| Formula | Case | Functional | Remark | Result |
|---|---|---|---|---|
| hcp Ru(0001) electrode, then 3 atomic planes of rock-salt TaN in (111) orientation terminated by Ta, then another hcp Ru(0001) electrode | bottom layer first, near-coincidence cell with 4, 3 and 4 surface unit cells, strain no more than 0.3%, twist angles between neighbouring crystals' close-packed directions θ1 = 30°, θ2 = 30° | DFT (PBEsol) | the same calculation in r2SCAN missed its lab check; an idealized interface | work of adhesion (between the TaN and the upper Ru) 6.11 J/m² |
| amorphous Ga-Zn-O with Ga:Zn = 2:1 | Zn atom (bonded to 5 O; 2.55 Å from the defect) at interstitial H (charge +1; as a hydroxyl; nearest metals Ga at 2.4 Å, Zn at 2.5 Å, Zn at 2.5 Å, Ga at 2.7 Å and Ga at 2.8 Å) | HSE06 on r2SCAN geometries | such values missed their lab check; a learned potential made the glass | quadrupole coupling C_Q of ⁶⁷Zn -27.8 MHz |
| initially bare Si0.5Ge0.5(100), with buckled dimers (p(2×2)), after adsorbing 1.6 HCl per nm² | surface unit cell of 1.23 nm² | r2SCAN+rVV10 | one random arrangement of the alloy | mean Bader charge (added H bonded to 1 Ge) -0.28 e; mean H-Ge bond length (added H bonded to 1 Ge) 1.532 Å |
| diamond cubic silicon | beryllium at a substitutional site (Be_Si), charge -1, spin 1/2, about C3v symmetry, nucleus: Si with 3 Si at 2.36 Å and 1 Be at 2.37 Å, with the most spin | r2SCAN on HSE06 geometries | probably depends on the cell's size; the isotropic part lacks core polarization | isotropic ²⁹Si hyperfine coupling a -97.9 MHz; axial ²⁹Si hyperfine coupling b (A∥ = a + 2b) -22.3 MHz |
| fcc scandium dihydride | r2SCAN lattice parameters and atomic positions | HSE06 hybrid DFT | - | mean Fermi velocity 7.52 ×10⁵ m/s |
| glassy In2O3 | O atom (bonded to 4 In; 2.70 Å from the defect) at interstitial H (charge -1; as H on metal; nearest metals In at 1.8 Å, In at 2.2 Å, In at 2.8 Å, In at 3.4 Å and In at 3.5 Å) | r2SCAN meta-GGA | not checked against measurements; a learned potential made the glass; usually not the lowest form at this charge; without the cell's charged background, about 0.2 eV higher per unit of positive charge; with the core hole its sign may differ | initial-state O 1s binding-energy shift (relative to its element's mean in the defect-free film) -0.03 eV; initial-state O 1s binding-energy shift (relative to the same atom without the defect) -0.15 eV |
| aqueous-phase hydrolysis of the Al-O linkage by water in the AlF2(H2O)-OAl(OH)2(H2O) cluster representing Al2O3 | model with 3 extra explicit waters, bond hydrolysis in pure water | LC-ωPBE-D3(BJ)/SMD//B3LYP-D4 | this method missed its lab check; the change with temperature is unreliable; the metal has fewer neighbors than in many solids, so may react far more easily than its film; the metal may hold too few waters; ωB97M-V's barriers on metals are below measured ones; forms with a further bridge, which can be much lower, were left out | log10 of the Eyring rate per bond in s⁻¹ (80 °C, in pure water) 5.1; log10 of the Eyring rate per bond in s⁻¹ (160 °C, in pure water) 6.4 |
| fcc Cu asymmetric Σ75 grain boundary (3 -4 0)/(2 -11 10) (52.2°) with interstitial C | MLFF-screened site, rank 10 out of 70 counting from the most stable, areal solute concentration 1.04 atoms/nm² | r2SCAN meta-GGA | not checked against measurements | segregation energy from its most stable site in bulk Cu (negative if bound) -0.68 eV |